With DFT (r2SCAN), we obtain for the (100) surface of Ti3NbGaGe7 (space group C2) a surface energy of 1.47 J/m².
Calculations on B3FN2O (space group P2_1/c) with r2SCAN+rVV10 yield a volume of 9.8 Å³ per atom.
With DFT (r2SCAN), we obtain for ScNiAl (space group Imma) a shear modulus of 73 GPa and a Young's modulus of 183 GPa.
Calculations on Co2H3O7Tc (space group P2_1/m) with r2SCAN+U+rVV10 yield a density of 3.50 g/cm³ and an energy above competing phases of 24 meV/atom.
Calculations on a (0 0 1)-oriented SbSeTh surface (space group P4/nmm) with DFT (r2SCAN) (remark: on (001), next to Th) yield a barrier to splitting gaseous H2 in r2SCAN of 1.18 eV, a barrier to splitting adsorbed H2 in r2SCAN of 1.26 eV, a transition-state energy for splitting H2 in r2SCAN of 1.18 eV and an energy of H2's fragments side by side in r2SCAN of 0.69 eV.
With r2SCAN+rVV10, we obtain for S9Ta2Ti (space group P2_1/m) a volume of 18.2 Å³ per atom.
Calculations on a (10-13)-oriented wurtzite AlSb surface with r2SCAN+rVV10 yield a surface energy of 0.81 J/m².
Calculations on BaGeIr2Si (space group P4/nmm) with DFT (r2SCAN) yield a shear modulus of 56 GPa and a Young's modulus of 136 GPa.